Computed values

crystal, space group, case, method, remark, result
alpha2-Ti3Al, -, "Sc atom occupying a Ti lattice site, 1 in 18", rVV10, doubtful: it includes the strain energy of another functional's geometry, ΔE_sub 0.44 eV
TiNbWAl5, P4/mmm, -, HISS, -, D(E) averaged from about 0.4 eV below to about 0.4 eV above EF 0.325 states/eV per atom
Hf3MoRu2, "P4/mmm, no. 123", -, HSE, -, D(E) averaged from about 0.2 eV below to about 0.2 eV above EF 0.537 states/eV per atom
BaAg3In, I4mm, "(100) surface, 5.0 Å film", HSE, -, D(E) averaged from about 0.2 eV below to about 0.2 eV above EF 0.508 states/eV per atom
ZrPt6Sn, P4/mmm, "Sb substituting for Sn, 1 in 4", N12, doubtful: it includes the strain energy of another functional's geometry, ΔE_sub 0.91 eV
KGa, "Pnma, no. 62", -, mTASK, doubtful, D(E) averaged from about 0.2 eV below to about 0.2 eV above EF 0.058 states/eV per atom
MgScSe2, R3m, "Cl substituting for Se (site 1 of 2), 1 in 14", r²SCAN, -, length of lattice vector a 3.772 Å; c lattice constant 19.98 Å; mean dopant-site bond length (CN = 6) 2.838 Å; relative variation of the volume per atom -0.358 %
Hf5Zr3S4, Cm, -, r²SCAN, -, ρ 9.099 g/cm³; mean nearest-neighbour distance 2.625 Å; length of lattice vector a 24.31 Å; length of lattice vector b 3.399 Å; c lattice constant 5.894 Å; conventional unit cell angle β 104.0 degrees
NaOsF6, "C2, no. 5", -, optPBE-vdW, -, largest on-site spin moment 2.193 Bohr magnetons
Ir4Rh3, "I4/mmm, no. 139", -, MACE-MPA-0 (machine-learned potential), -, "elastic tensor component C44 224.7 GPa; ν (Hill average) 0.278; polycrystalline longitudinal sound velocity 5.923 km/s; speed of sound (shear waves, polycrystal) 3.286 km/s; ΘD (elastic) 449.3 K"
BaIrPdIn2, P4/nmm, -, HSE, -, computed energy band gap 0.00 eV
WMo9, P4/mmm, "(110) surface, 8.9 Å film", r2SCAN+SOC, -, work function 4.63 eV
Hf4GeC2Bi, "P-6m2, no. 187", -, r²SCAN, -, D(E) averaged from about 0.2 eV below to about 0.2 eV above EF 0.404 states/eV per atom
Sb3Se4, R-3m, "sheet, 1 layer", MS0, doubtful: it includes the strain energy of another functional's geometry, ΔEf -0.12 eV atom⁻¹
Mg4In4Sn, "I4/mmm, no. 139", "neutral Mg self-interstitial, 27-atom cell", GGA-PBEsol, -, D(E) averaged from about 0.4 eV below to about 0.4 eV above EF 0.389 states/eV per atom
Ca2Ir3AuGe4, "P-4m2, no. 115", "neutral Au-on-Ge antisite defect (site 2 of 3), 30-atom cell, from the pure elements", HSE, doubtful: it includes the strain energy of another functional's geometry, E_f 1.55 eV
Pt2S2SeTe, "Cm, no. 8", "neutral Se-on-Te antisite defect (site 2 of 2), 36-atom cell", r2SCAN+rVV10, -, mean outward displacement of first-shell atoms from the defect site -0.015 Å; maximum change in position of a host atom 0.055 Å
Ta4MoSe10, "Cm, no. 8", "neutral vacant Ta site (site 1 of 4), 45-atom cell, from the pure elements", r2SCAN+D3(BJ), -, E_f 4.62 eV
BaGaSbF, "P4/nmm, no. 129", "(100) facet, 9.6 Å film", HSE, -, computed direct band gap 0.999 eV
Fe5GaP, "P4/mmm, no. 123", "Co atom occupying a Fe lattice site (12-fold site), 1 in 20", r²SCAN, -, length of lattice vector a 3.656 Å; c lattice constant 6.457 Å; mean dopant-site bond length (CN = 12) 2.574 Å; relative variation of the volume per atom 0.285 %
NiPtAl4, "P4/mmm, no. 123", -, HSE, -, computed energy band gap 0.00 eV
MgCd2SSe2, "Imm2, no. 44", -, PET-MAD-S 1.6 (machine-learned potential), without LO-TO splitting, highest optical phonon frequency at Γ 330 1/cm
CrIr3, Pm-3m, -, MACE-MPA-0 (machine-learned potential), -, Voigt–Reuss–Hill shear modulus 231.0 GPa; polycrystalline Young's modulus (Hill) 566.0 GPa; elastic tensor component C11 602.5 GPa; elastic tensor component C12 213.8 GPa; elastic tensor component C44 259.2 GPa; ν (Hill average) 0.225
Al8P3As4Sb, Pm, "neutral As vacancy (site 3 of 4), 64-atom cell", HISS, -, computed largest energy gap near the Fermi level 0.670 eV; computed ε(lowest unoccupied) − ε(highest occupied) 0.670 eV; total magnetization of the cell 1 Bohr magnetons; largest on-site spin moment 0.185 Bohr magnetons